{"formula": "tungsten at a Σ13 (431)[-111] symmetrical tilt grain boundary in body-centered cubic molybdenum", "case": "boundary loaded with 0.99 solute atoms per nm²", "xc": "RPBE", "remark": "the same calculation in r2SCAN missed its lab check; the solute's site lies off the boundary plane", "solute segregation energy from its most stable site in bulk Mo to the most favourable segregation site (negative for exothermic segregation) [eV]": 0.02}